Q: What does LAK give for a neutral N interstitial in Ta6C2N (P312) (27-atom cell, from the pure elements) (remark: doubtful: it includes the strain energy of another functional's geometry)?
A: The formation energy is -0.29 eV.

Task: estimate the MACE-MPA-0 (machine-learned potential) result for a neutral S monovacancy (next to 1 Hf, 1 Sn and 1 Zr) in HfZr$_2$SnS$_8$ (C2/m) (relative to the pure elements, supercell of 24 atoms).
Answer: formation energy 1.23 eV

Q: What does MACE-MPA-0+D3(BJ) (machine-learned potential) give for a neutral Mg monovacancy in ordered Mg$_{0.5}$Zn$_{0.5}$O (P3m1) (relative to the pure elements, supercell of 36 atoms)?
A: The formation energy is 6.98 eV.

Q: What does PET-OMAD-S (machine-learned potential) give for neutral Mo on the Se site (next to 3 Mo) in TiMoS$_3$Se (P3m1) (relative to the pure elements, supercell of 36 atoms) (remark: doubtful: it includes the strain energy of another functional's geometry)?
A: The formation energy is 3.47 eV.